DFT results

compound; symmetry; case; functional; remark; result
C9H11ClN2O; P-1; at a pressure of 1.5 GPa; r2SCAN+D3(BJ); doubtful; hole mass (harmonic mean over directions) 1.638 m_e
GeH3Cl; Cmc21; -; r2SCAN+D3(BJ); doubtful; hole mass (harmonic mean over directions) 1.427 m_e
GdYO4; C2/m; C2/m-type order, 64% pairs of dissimilar atoms; DFT (r2SCAN); -; "hole mass (harmonic mean over directions) 1.591 m_e; largest spin moment on one atom 6.748 μB"
SrB2PbO6; R-3; -; BEEF-vdW; -; hole mass (harmonic mean over directions) 2.947 m_e
C4H7BrINS2; Cc; -; rVV10; -; hole mass (harmonic mean over directions) 2.350 m_e
Sn3N4; Pnma; -; DFT (r2SCAN); doubtful; hole mass (harmonic mean over directions) 0.937 m_e
Ba4Bi2Se; I4/mmm; -; mBEEF; -; hole mass (harmonic mean over directions) 0.381 m_e
Mg2AlVO6; R3; -; DFT (r2SCAN); -; hole mass (harmonic mean over directions) 1.384 m_e
Ba4Al6O12Se; I-43m; -; DFT (r2SCAN); doubtful; hole mass (harmonic mean over directions) 3.877 m_e
CTe2; Pa-3; -; r2SCAN+rVV10; -; hole mass (harmonic mean over directions) 0.673 m_e
ordered CsCaAs0.25P0.25Sb0.5; Aem2; -; DFT (r2SCAN); -; "hole mass (harmonic mean over directions) 2.723 m_e; energy relative to the I4mm order -4.831 meV/atom"
SrTeWO6; P3; same cell size and shape as BaTeWO6; hybrid DFT (HSE06); doubtful; hole mass (harmonic mean over directions) 4.927 m_e
CuZnHgBSe4; I-4; -; DFT (PBEsol); doubtful: the gap is so narrow that the bands may be inverted; hole mass (harmonic mean over directions) 0.199 m_e
CsCdP3O6; R3; -; DFT (PBEsol); -; "hole mass (harmonic mean over directions) 1.088 m_e; shear modulus (Hill average) 19.97 GPa; Young's modulus (Hill average) 51.35 GPa; elastic constant C11 52.80 GPa; elastic constant C12 27.17 GPa"
wurtzite MgSe; P63mc; -0.75% uniaxial strain along [11-20]; DFT (PBEsol); -; "hole mass (harmonic mean over directions) 0.562 m_e; energy relative to the unstrained cell 0.196 meV/atom; uniaxial stress, positive in tension -0.309 GPa"
Sr2TeI2; R-3m; -; SCAN+rVV10; -; hole mass (harmonic mean over directions) 0.674 m_e
CrSO4; C2/c; -; DFT (PBEsol); doubtful; hole mass (harmonic mean over directions) 3.181 m_e
ordered Mo0.25W0.75Te2; Imm2; +1% biaxial strain parallel to (010); rev-vdW-DF2; doubtful; hole mass (harmonic mean over directions) 1.294 m_e
InNbO4; P2/c; -0.8% uniaxial strain along [100]; DFT (r2SCAN); doubtful; hole mass (harmonic mean over directions) 1.998 m_e
CrFCl2; Immm; +1% biaxial strain parallel to (001); r2SCAN+rVV10; -; "hole mass (harmonic mean over directions) 1.961 m_e; largest spin moment on one atom 2.914 μB; energy relative to the unstrained cell 1.944 meV/atom; mean in-plane stress, positive in tension 1.789 GPa"
BaSrZnP2; Cmc21; -; DFT-LDA; -; hole mass (harmonic mean over directions) 0.316 m_e
β-Mg2V2O7; -; -3% biaxial strain parallel to (001); DFT (PBEsol); doubtful; hole mass (harmonic mean over directions) 2.759 m_e
C3H12AlN; R3m; at a pressure of 3 GPa; r2SCAN+D3(BJ)-ATM; doubtful; hole mass (harmonic mean over directions) 2.280 m_e
ordered In0.25Al0.75Sb0.25As0.75; Pmm2; -; DFT (r2SCAN); -; "hole mass (harmonic mean over directions) 0.213 m_e; shear modulus (Hill average) 36.92 GPa; Young's modulus (Hill average) 93.31 GPa; Poisson's ratio (Hill average) 0.264; Vickers hardness (empirical estimate) 5.575 GPa"
Li5PSe; P4/mmm; -; DFT (r2SCAN); doubtful; hole mass (harmonic mean over directions) 0.478 m_e
ordered SnZnSe0.5Te1.5; P3m1; -; vdW-DF-C09; -; hole mass (harmonic mean over directions) 0.458 m_e
C8H18N4O6; P21/c; at a pressure of 2 GPa; N12; doubtful; hole mass (harmonic mean over directions) 6.619 m_e
KBaAs; F-43m; same cell size and shape as KBaSb; SOGGA; doubtful; hole mass (harmonic mean over directions) 1.293 m_e
Na6AsPS8; Pm; -2% [001] uniaxial strain; r2SCAN+rVV10; doubtful; hole mass (harmonic mean over directions) 2.581 m_e
GeClF3; Cmc21; at a pressure of 3 GPa; DFT-LDA; doubtful; hole mass (harmonic mean over directions) 2.050 m_e
tetragonal zircon BiVO4; I41/amd; +1.6% biaxial strain parallel to (100); DFT (PBEsol); -; "hole mass (harmonic mean over directions) 0.824 m_e; energy relative to the unstrained cell 5.733 meV/atom; mean in-plane stress, positive in tension 4.142 GPa"
ordered Ba2HgAs0.5P1.5; P1; P1-type order, 44% pairs of dissimilar atoms; DFT (PBEsol); doubtful: it relaxed to a cell whose proportions differ from the given one's by over 8%; "hole mass (harmonic mean over directions) 0.248 m_e; energy relative to the Cm order with 44% unlike pairs 4.016 meV/atom"